First-principles data

At the HSE06-D3(BJ)//r2SCAN+rVV10 level, the etch step F2(g) → F (on a further Si and a further Si) + F (on the site's own Si), with the surface's Si-Si parted (the first reaction of F2 near the Si-Si dimer bond of (*Ge)2(*SiH)SiH; Ge in place of two of the site's Si neighbours) on Si(100)-(2×1) surface with every surface dimer terminated by one H per atom (surface unit cell of 1.18 nm²) (remark: not checked against measurements) shows a ΔE_rxn (separated reactants → product) of -5.86 eV. According to RPBE//rev-vdW-DF2, acac adsorbed on Al/Ni-terminated NiAl(110) precovered with 6.4 O per nm² (0.94 nm² cell, acac: acetylacetonate) (remark: the same calculation in rev-vdW-DF2 missed its lab check on clean surfaces; the search may have missed a lower arrangement of the layer) has a formation energy (gas-phase references: CH4, H2O, H2) of 5.74 eV and an adsorption energy difference from the bare surface (positive if weaker) of -0.08 eV. According to transition-state theory on rev-vdW-DF2//r2SCAN+rVV10, the reaction MoO2Cl2 → MoO2Cl* + Cl* at a full inhibitor layer of acetylacetone (enol) (bound by Hacac → C5H7O2* + ½ H2; 3.4 per nm²), less one molecule per cell, on clean TiN(100) (1.78 nm² supercell, gas pressure 10 Pa) (remark: not checked against measurements; from a constrained structure, not a true saddle; its electronic state is in doubt; the adsorbed precursor is ionized, so this holds only at about one per cell; the rate leaves out the wait in a deeper state, so may be far too fast; the top may be a constrained point on the way into the layer; with estimated vibrations) has a base-10 logarithm of the per-site net rate in s⁻¹ at 250 °C, assuming no competing reactions of 3.8, a base-10 logarithm of the per-site net rate in s⁻¹ at 400 °C, assuming no competing reactions of 3.0 and a base-10 logarithm of the per-site net rate in s⁻¹ at 550 °C, assuming no competing reactions of 2.2. According to LAK on r2SCAN geometries, a Zn atom (neighbours O at 1.90, 1.94, 1.97 and 2.01 Å; nearest metal Ga at 2.67 Å; 2.49 Å from the defect) at interstitial H (charge +1; as a hydroxyl; nearest metals Zn at 2.3 Å, Zn at 2.5 Å, In at 2.7 Å, Ga at 2.9 Å and Ga at 3.0 Å) in amorphous 2:2:1 indium-gallium-zinc oxide (remark: such values missed their lab check; a learned potential made the glass; includes a lasting rearrangement of the glass) has a ⁶⁷Zn NQCC (C_Q) of -22.9 MHz and a quadrupole asymmetry parameter η of 0.38. According to r2SCAN+rVV10, the reaction Zr-O + NH3 → Zr-NH2 + H-O of one molecule with one Zr-O bond in ZrO2 (amorphous) (single 2.03 Å bond screened for a low-energy TS, first shell of attacked Zr: 7 O, of leaving O: 3 Zr at 106° and 110° to the bond, molecule at the site but not yet reacted) (remark: a learned potential made the glass; other bonds change too) has a distance between the attacked Zr and the leaving O of 2.06 Å, a distance between the attacked Zr and the N of the molecule of 3.16 Å, a N–H distance (N from the molecule, H the transferred atom) of 1.03 Å and a distance between the leaving-group oxygen and the transferring hydrogen of 1.83 Å. According to ωB97M-V//ωB97X-D3(BJ), gaseous Ir(allyl)(CO) (name: (allyl)(carbonyl)iridium) has an Ir(5d) character of the hole left by vertical ionisation of 82 %, an Ir(6s) character of the hole left by vertical ionisation of 13 % and a root-mean-square orbital radius r_rms of the electron removed by vertical ionization of 1.3 Å. According to rev-vdW-DF2, OSiO adsorbed on Ru(10-15) has a net adsorbate charge (Bader partitioning of the electron density) of -0.57 e, a work function shift on adsorption at 1 adsorbate per 1.35 nm² of 0.29 eV and a maximum harmonic vibrational wavenumber of the adsorbate of 933 cm-1. According to DFT-LDA, Al0.67Sc0.33N in the flat-layer P6_3/mmc-type hexagonal structure (planarity imposed), 12.5% of cation sites occupied by Gd (zero pressure, one Al26Sc16Gd6N48 SQS) (remark: not checked against measurements) has a ΔE relative to wurtzite of 73.3 meV per formula unit. At the PBE0-D3(BJ)/SMD//B3LYP-D4 level, Ti-N scission by H2SO4 at an oxidized Ti nitride surface (aqueous, cluster model Ti(OH)3-NHTi(OH)3) (3 additional explicit water molecules, 1 M pre-associated etchant, alternative to the lowest pathway found, incoming group binds to the metal first) (remark: this method missed its lab check; the metal has fewer neighbors than in many solids, so may react far more easily than its film; the metal may hold too few waters; ωB97M-V's barriers on metals are below measured ones; forms with a further bridge, which can be much lower, were left out) shows an effective activation Gibbs energy at 25 °C (maximum rise above the lowest preceding minimum, reactants included) of 42.9 kJ/mol. According to ωB97M-V without VV10//ωB97X-D3(BJ), gaseous AlCl(OSiH3) (name: chloro(siloxo)aluminium) has a μ_tot of 1.52 D. At the DD-PBE0 on HSE06 geometries level, the C(O)-C(O) associate in alpha-quartz SiO2 in P3221 (charge -1, spin 1/2, about C1 symmetry, nucleus: Si with 3 O at 1.63 to 1.66 Å and 1 C at 1.81 Å, 1.81 Å from the atom with the most spin) shows a Voronoi spin population of the atom of 0.044 electrons. At the DD-PBE0 on HSE06 geometries level, the N(O)-N(O) associate in α-Al2O3 (charge +1, spin 1/2, about C1 symmetry, nucleus: Al with 5 O at 1.84 to 1.99 Å and 1 N at 1.93 Å, 1.93 Å from the atom with the most spin) (remark: the sign means little, as η is near 1) shows a quadrupole coupling constant CQ(²⁷Al) of -4.76 MHz. According to transition-state theory with Eckart tunneling on PBE0-D3(BJ)//ωB97X-D3(BJ), the vapor-phase conversion of MoCl4 to Mo(N(CH3)2)Cl3 by ligand exchange with SiH3N(CH3)2 (byproduct SiH3Cl) (remark: not checked against measurements; overstated, as the saddle lies below the reactants) has a log10 k at 100 °C (high-pressure limit, k in cm³ molecule⁻¹ s⁻¹) of -14.6, a log10 k at 200 °C (high-pressure limit, k in cm³ molecule⁻¹ s⁻¹) of -14.8, a log10 k at 300 °C (high-pressure limit, k in cm³ molecule⁻¹ s⁻¹) of -14.9 and a log10 k at 400 °C (high-pressure limit, k in cm³ molecule⁻¹ s⁻¹) of -15.0. According to PW6B95-D3(BJ)//ωB97X-D3(BJ), the bimolecular oxidative-addition reaction between RhH(CO)3(g) and HCl(g) producing RhH2Cl(CO)3(g) (remark: the same calculation in ωB97M-V missed its lab check on transition metals' reaction enthalpies) has a ΔH_rxn at 298 K of -20.1 kJ/mol. According to PBEsol on HSE06 geometries, Mn(Zn) in wurtzite ZnO (charge +1, spin 2, about Cs symmetry, nucleus: Mn with 4 O at 1.88 to 1.94 Å, part of the defect and with the most spin) has a Voronoi spin population of the atom of 3.576 electrons. According to optB88-vdW//rev-vdW-DF2, the reaction Al(N(CH3)2)(Cp)* → Al(Cp)* + N(CH3)2* on Al-terminated γ-TiAl(110) (remark: the same calculation in rev-vdW-DF2 missed its lab check) has an activation barrier relative to the adsorbed reactant of 0.92 eV. At the rev-vdW-DF2 level, an ordered monolayer of the carboxylic acid C5H10O2 (R-COOH → RCOO* + ½ H2, R = butyl) on clean copper (111) surface (4.55 × 10¹⁴ molecules/cm², 1 per cell) (remark: this kind of calculation missed its lab check; such tilts were far too large) shows a tilt angle of the tails relative to the surface normal of 41 degrees. At the optB88-vdW//r2SCAN+rVV10 level, the reaction N-H* + Ti(NMe2)4 → N-Ti(NMe2)3* + HNMe2 (Ti(NMe2)4 = tetrakis(dimethylamido)titanium) at a full inhibitor layer of acetylacetone (enol) (bound by Hacac + NH2* → C5H7O2* + NH3; 3.4 per nm²), less one molecule per cell, on amorphous Si3N4 with 4.3 NH2 and 4.3 NH per nm² (1.16 nm² cell) (remark: not checked against measurements; a higher saddle may lie on the way; from a constrained structure, not a true saddle; its edge-sharing tetrahedra may be unusually reactive; one patch of a glass that a learned potential made; the slab has a lower form) shows an ETS relative to the separated reactants of 1.86 eV, a ΔE‡ (from the adsorbed state) of 2.65 eV and a change in transition-state energy due to the inhibitor (inhibited − uninhibited, most favorable site on each) of 2.45 eV. At the DD-PBE0 on HSE06 geometries level, the Mg(Hf)-H(i) associate in monoclinic HfO2 in P21/c (charge 0, spin 1/2, about C1 symmetry, nucleus: Hf with 7 O at 2.04 to 2.27 Å, 2.1 Å from the atom with the most spin) (remark: this charge is never the stable one) shows a Voronoi spin population of the atom of -0.008 electrons. At the HSE06 ΔSCF level, a Si atom (bonded to 4 O at 1.61 to 1.63 Å; 5.8 Å into the amorphous SiO2 from the interface) in a stack of layer of SiO2 on top of Si3N4 (remark: atoms' shifts narrowly missed their lab check; one small model of the interface; the frozen core made Si's shifts 12% too large in test molecules; includes this model's interface dipole) shows a Si 2p XPS peak shift towards higher binding energy from the average position inside the amorphous Si3N4 of 1.68 eV. At the rev-vdW-DF2 level, the elementary step *Rh(CH2CHCH2)2 + *H → *Rh(CH2CHCH2) + *CH3CHCH2 on the Si-terminated RhSi(011) surface (MnP structure, b < a < c) (remark: this method puts whole depositions too far uphill) shows a reaction energy for separately adsorbed reactants and products of -0.46 eV. At the ωB97X-D3(BJ) level, the gas-phase reaction MoCl5 + Si(OH)(CH3)(OSiH3)2 → Mo(OSi(CH3)(OSiH3)2)Cl4 + HCl (second reactant: a molecular model of a silanol beside a methyl; surface modeled: a low-k organosilicate) shows a r(Mo–O) for the bond formed in the first product of 1.75 Å, a Mayer bond order of the new Mo-O bond in the first product of 1.19, a Hirshfeld charge q(Mo) in the first product of 0.74 e, a d(H–Cl) of the new bond in the second product of 1.28 Å and a Mayer bond index for the H-Cl bond formed in the second product of 0.99. According to transition-state theory on rev-vdW-DF2//r2SCAN+rVV10, the reaction O-H* + Ru(C6H6)(chd) → O-Ru(C6H6)(chd·H)* (Ru(C6H6)(chd) = (benzene)(1,3-cyclohexadiene)ruthenium) on Cu2O(100) with a bridging OH density of 5.6 nm⁻², as a model of the native oxide on Cu (1.43 nm² supercell, gas pressure 10 Pa) (remark: this method missed its lab check on sticking probabilities; a lower path may exist; with estimated vibrations) has a base-10 logarithm of the unimolecular rate constant from the adsorbed state in s⁻¹ at 250 °C of -1.0. At the ωB97X-D3(BJ) level, gaseous P(SiH3)3⁺ (doublet, cation of: tris(silyl)phosphine) shows a net Hirshfeld charge on the P atom of 0.11 e, a Hirshfeld charge on each silyl ligand of 0.30 e, a Hirshfeld spin population on the P atom of 0.76 and a Hirshfeld spin population on each silyl ligand of 0.08.